crystal, space group, system, theory, remark, result
Ba₂Mn₂FeCoP₄, #21, -, hybrid DFT (HSE06), "doubtful: the cells may be in different spin or electronic states, so their differences needn't come from the stated change", density of states within about 0.4 eV of the Fermi energy 0.400 states/eV per atom; highest Γ-point phonon frequency of the simulation cell 446.6 cm-1; enthalpy of mixing ΔH_mix from the I-4m2 end members BaMnCoP₂ and BaMnFeP₂ 280.0 meV per atom
TiMo₃S₄Te₄, #156, +1% uniaxial strain along [11-20], r2SCAN+D3(BJ), -, density of states within about 0.4 eV of the Fermi energy 0.325 states/eV per atom; E_strain 0.715 meV per atom; uniaxial tensile stress (negative in compression) 1.179 GPa
MgAlB4, P6/mmm, 2 + 2 superlattice, r2SCAN-L, -, density of states within about 0.4 eV of the Fermi energy 0.116 states/eV per atom
Ti₇MnGe₄, #12, +1.6% biaxial strain in the (001) plane, DFT (r2SCAN), -, density of states within about 0.4 eV of the Fermi energy 0.711 states/eV per atom; E_strain 8.471 meV per atom; average in-plane stress (tensile positive) 5.231 GPa
V₂Mn₃, #69, -, hybrid DFT (HSE06), -, density of states within about 0.4 eV of the Fermi energy 0.500 states/eV per atom
Sn₂SiC, #156, -, PBEsol+D3, -, density of states within about 0.4 eV of the Fermi energy 0.195 states/eV per atom
ScIn₂S₄, #74, -, optB88-vdW, -, density of states within about 0.4 eV of the Fermi energy 0.419 states/eV per atom
AlNb₂MoW₂, #12, -, DFT-PBEsol, -, density of states within about 0.4 eV of the Fermi energy 0.763 states/eV per atom; isotropic shear modulus μ (Hill approximation) 71.97 GPa; Hill Young's modulus EH 195.1 GPa; highest Γ-point phonon frequency of the simulation cell 333.7 cm-1; enthalpy of mixing ΔH_mix from the Cmmm end members AlNb₂Mo₃ and AlNb₂W₃ 10.04 meV per atom; Hill-averaged Poisson ratio 0.355
BaCuGe₃, #107, -, DFT (r2SCAN), -, density of states within about 0.4 eV of the Fermi energy 0.229 states/eV per atom; highest Γ-point phonon frequency of the simulation cell 203.9 cm-1
ScGaCo₂, #139, -, DFT-PBEsol, -, density of states within about 0.4 eV of the Fermi energy 0.443 states/eV per atom; highest Γ-point phonon frequency of the simulation cell 301.7 cm-1
MoP, P-6m2, -, WC, -, density of states within about 0.4 eV of the Fermi energy 0.421 states/eV per atom
B₆C, #166, -, DFT (r2SCAN), -, density of states within about 0.4 eV of the Fermi energy 0.137 states/eV per atom
MoRh, #123, -, BLYP, -, density of states within about 0.4 eV of the Fermi energy 0.682 states/eV per atom
MgYZn₂In, #22, -, rMS-RPBEl, -, density of states within about 0.4 eV of the Fermi energy 0.461 states/eV per atom
TiSn3Se8, P2/m, +2.4% uniaxial strain along [100], rev-vdW-DF2, -, density of states within about 0.4 eV of the Fermi energy 0.342 states/eV per atom; E_strain 3.647 meV per atom; uniaxial tensile stress (negative in compression) 1.887 GPa
In₄NSb₃, #25, -, HSEsol, -, density of states within about 0.4 eV of the Fermi energy 0.094 states/eV per atom
BaSrAu4, C2/m, -, DFT (r2SCAN), -, density of states within about 0.4 eV of the Fermi energy 0.341 states/eV per atom
LaLuScAu₃, #139, -, hybrid DFT (HSE06), -, density of states within about 0.4 eV of the Fermi energy 0.591 states/eV per atom
Ta2Sn2S7Se, P3m1, -, optB88-vdW, -, density of states within about 0.4 eV of the Fermi energy 0.321 states/eV per atom
LaPt2Ag2, Fmmm, -, r2SCAN+D3(BJ), -, density of states within about 0.4 eV of the Fermi energy 0.357 states/eV per atom
Y6InBiC2, Fm-3m, -, DFT (r2SCAN), -, density of states within about 0.4 eV of the Fermi energy 0.428 states/eV per atom; highest Γ-point phonon frequency of the simulation cell 467.5 cm-1
HfNb₃PdIn, #1, -, DFT-PBEsol, -, density of states within about 0.4 eV of the Fermi energy 0.768 states/eV per atom
MoFe₂ScN, #123, -, optB88-vdW, -, density of states within about 0.4 eV of the Fermi energy 0.914 states/eV per atom; largest local magnetic moment (spin contribution) 1.709 Bohr magnetons
Mg₂HfZr₃In₆, #107, -, r2SCAN+SOC, -, density of states within about 0.4 eV of the Fermi energy 0.492 states/eV per atom